First-principles data

Formula & Space group & System & Theory & Remark & Result \\
\hline
Hf-Ga compound HfGa2 & I4_1/amd, no. 141 & r²SCAN geometry & PBEsol + Boltzmann transport with a constant relaxation time & the same calculation in r2SCAN missed its lab check on Hall coefficients for a constant mean free path; a component's sign depends on the scattering that is assumed & ordinary weak-field Hall coefficient at 295 K (negative if electron-like) (field along a) 1.25 ×10⁻¹⁰ m³/C; ordinary weak-field Hall coefficient at 295 K (negative if electron-like) (field along c) 0.436 ×10⁻¹⁰ m³/C; ordinary weak-field Hall coefficient at 295 K (negative if electron-like) (averaged over directions) 0.981 ×10⁻¹⁰ m³/C \\
scission of SiCl3N(CH3)2* into SiCl2N(CH3)2* and Cl* on the (011) face of PtSi terminated by Si (axes b < a < c) & - & - & RPBE//rev-vdW-DF2 & - & energy of the transition state relative to the gas-phase reactant 1.12 eV \\
Ru & P6_3/mmc, no. 194 & exchange of a solute Cu atom with a neighboring Ru vacancy, 2.7 Å hop along (1, 1, 0) in fractional coordinates & RPBE + a wind-force scattering model & the same calculation in r2SCAN missed its lab check; the calculated sign isn't robust; its sign is often wrong in transition metals & electron-wind coefficient K, the wind's effective charge times the resistivity (negative if pushed along the electron flow) (current along the jump) 3 μΩ cm \\
reaction Al(C2H5)(Cp)* → Al(Cp)* + C2H5* on Al/Co-terminated CoAl(110) & - & - & RPBE//rev-vdW-DF2 & - & activation barrier from the adsorbed reactant 1.42 eV \\
an O vacancy in amorphous In-Zn oxide (In:Zn = 1:3) & - & mean over 3 sites with 4 Zn around the O site & HSE06 & a learned potential made the glass; probably too shallow; leaves out levels buried in the valence band; some of its traps are shallow in r2SCAN, and may ionise in a larger cell & filled Kohn-Sham defect level relative to the conduction band minimum (charge 0) -1.00 eV \\
dipolar dissociation (DD) channel e⁻ + Ir(SiH3)(CO) → [SiH3]⁻ + [Ir(CO)]⁺ + e⁻ (gas phase) & - & - & r2SCAN-D4//ωB97X-D3(BJ) & not checked against measurements; includes a large, rough spin-orbit shift & thermochemical threshold energy at 0 K 10.31 eV \\
WSi2 & - & (310) surface, C11b structure, unreconstructed, vicinal to (110) & LDA on rescaled PBEsol geometries & not checked against measurements & work function 4.89 eV \\
gas-phase reaction TiCpH(NMe2)2 → TiCp(NMe2) + HNMe2 & - & - & ωB97M(2)//PBE0-D3(BJ) & not checked against measurements & reaction enthalpy at 298 K 210.7 kJ/mol \\
bare AlN(10-10) & - & surface Al atom (bonded to 3 N, and to N of the adsorbate; level with the adsorbate-free surface's top heavy atom; one of 2 alike) beside reacted SiMe2(NMe2)2 (split into C4H12NSi (on Al and N) and C2H6N (on Al)), coverage 1.08 per nm² & HSE06 ΔSCF on r2SCAN+rVV10 geometries & its lab check passed, but had no case like this; other products may be lower & core-level Al 2p3/2 binding-energy shift (relative to the substrate's own line) 0.13 eV \\
a-Ga-Zn-O (cation ratio Ga:Zn = 5:1) & - & H atom (neighbours Ga at 1.68 Å (which has 2 O), Ga at 1.74 Å (4 O); nearest O at 2.52 and 2.67 Å) at an O vacancy holding one H (charge 0; as H on metal; the missing O was bonded to 3 Ga; nearest metals Ga at 1.6 Å, Ga at 1.8 Å, Ga at 2.3 Å, Ga at 3.4 Å and Ga at 3.5 Å) & HSE06 on r2SCAN geometries & a learned potential made the glass; this form is never the stable one in HSE06 & net s spin on the atom (in its PAW sphere) 0.035 electrons \\
H2O on amorphous SiO2 with fluorine at 4.1 per nm² & - & adsorbed without dissociation, 0.69/nm² & rev-vdW-DF2//r2SCAN+rVV10 & not checked against measurements; one small patch, and a learned potential made the glass; the surface is metastable, as it has a lower form & adsorption energy (negative if bound) -0.32 eV \\
Ti-Al compound TiAl3 & I4/mmm, no. 139 & La at the Al position, lowest-energy inequivalent site & r²SCAN & not checked against measurements & solution energy (against bulk La and bulk Al) 2.54 eV \\